Computed values

r2SCAN+rVV10 gives chalcopyrite zinc tin arsenide (I$\bar{4}$2d, No. 122) an electron effective mass m* of 0.03 mₑ. r2SCAN predicts that aluminum antimonate (AlSbO$_4$) (I4$_1$md, No. 109) has an electron effective mass m* of 0.34 mₑ. r2SCAN gives zinc orthotitanate (Zn$_2$TiO$_4$) (Imma, No. 74) an electron effective mass m* of 1.08 mₑ. r2SCAN+D4 gives HgAs$_2$ (P$\bar{3}$m1, No. 164) an electron effective mass m* of 0.20 mₑ. r2SCAN predicts that Cd2BeSi2O7 (P-421m) has an electron effective mass m* of 0.38 mₑ. r2SCAN gives Li$_5$AgAs$_2$ (P$\bar{4}$m2, No. 115) an electron effective mass m* of 0.28 mₑ. r2SCAN+rVV10 gives germanium monotelluride (GeTe) (Pnma, No. 62) an electron effective mass m* of 0.25 mₑ. r2SCAN gives Cd2ScSbO6 (R3) an electron effective mass m* of 0.32 mₑ. r2SCAN gives rubidium tantalate (RbTaO$_3$) (Pm$\bar{3}$m, No. 221) an electron effective mass m* of 0.46 mₑ. r2SCAN+rVV10 predicts that Cr$_2$S$_2$ICl (Pmm2, No. 25) has an electron effective mass m* of 0.66 mₑ. r2SCAN gives BaSiN$_2$ (Cmce, No. 64) an electron effective mass m* of 0.98 mₑ. r2SCAN gives Al$_2$CTe (I$\bar{4}$2d, No. 122) an electron effective mass m* of 0.31 mₑ. r2SCAN+D4 predicts that gold(I) sulfate (Au$_2$SO$_4$) (Ccce, No. 68) has an electron effective mass m* of 0.80 mₑ. r2SCAN+rVV10 gives Tl$_2$CdHfSe$_4$ (C2/c, No. 15) an electron effective mass m* of 0.49 mₑ. r2SCAN+rVV10 gives half-Heusler YPdBi (F-43m) an electron effective mass m* of 0.50 mₑ. r2SCAN+rVV10 predicts that Ac2O2Te (P-3m1) has an electron effective mass m* of 0.43 mₑ. r2SCAN+rVV10 gives zinc phosphorus triselenide (Zn$_2$P$_2$Se$_6$) (P$\bar{3}$1m, No. 162) an electron effective mass m* of 0.20 mₑ. r2SCAN predicts that delafossite AgAlO2 (R-3m) has an electron effective mass m* of 0.54 mₑ. When ZnSiP2 (I-42d) is measured, the electron mass is 0.11 m_e (300 K, Hall effect). r2SCAN predicts that chalcopyrite zinc silicon phosphide (I$\bar{4}$2d, No. 122) has an electron effective mass m* of 0.37 mₑ. r2SCAN+D4 predicts that copper tungsten selenide (Cu$_2$WSe$_4$) (I$\bar{4}$2m, No. 121) has an electron effective mass m* of 1.83 mₑ. r2SCAN+rVV10 predicts that In$_3$AsSe$_3$ (R3m, No. 160) has an electron effective mass m* of 0.16 mₑ. r2SCAN gives In3AsSe2S (Amm2) an electron effective mass m* of 0.14 mₑ. r2SCAN+D4 predicts that BiIBr$_2$ (C2/m, No. 12) has an electron effective mass m* of 0.59 mₑ. r2SCAN+rVV10 gives perovskite ThTaN$_3$ an electron effective mass m* of 0.22 mₑ. r2SCAN predicts that gallium antimonate (GaSbO$_4$) (Cmmm, No. 65) has an electron effective mass m* of 0.25 mₑ. r2SCAN gives CdGaPS (Pmn2$_1$, No. 31) an electron effective mass m* of 0.15 mₑ. r2SCAN predicts that Zn$_2$GaO$_2$(BO$_3$) (Pbam, No. 55) has an electron effective mass m* of 0.34 mₑ. r2SCAN predicts that α-zinc thioaluminate has an electron effective mass m* of 0.44 mₑ. r2SCAN gives CdAs2O6 (P-31m) an electron effective mass m* of 0.30 mₑ. r2SCAN gives InTeI (Cmc2$_1$, No. 36) an electron effective mass m* of 0.22 mₑ. When SnO2 (P42/mnm) is measured, the electron mass is 0.3 m_e (density-of-states). r2SCAN predicts that α-PbO2-type SnO2 (Pbcn) has an electron effective mass m* of 0.21 mₑ. r2SCAN+rVV10 predicts that ZnIn$_2$SeS$_2$ (P3m1, No. 156) has an electron effective mass m* of 0.16 mₑ.